Ba4ZrSnO8 in Cmmm by PET-OMat-S (machine-learned potential) (remark: doubtful: the cell and its end members may not have kept one structure) → mixing enthalpy with respect to I4/mmm Ba2ZrO4 and I4/mmm Ba2SnO4 -6.790 meV/atom
Cs2AuAlH6 in Cm, no. 8 by DFT-PBEsol → v_t (polycrystal) 1.033 km/s, Debye characteristic temperature from elastic data 127.6 K
Mg2Rh in C2/m by HISS → calculated E_g 0.0 eV
Ba4O3 in P-43m, no. 215 by DFT (r2SCAN) → harmonic mean of the directional hole effective masses 0.498 m_e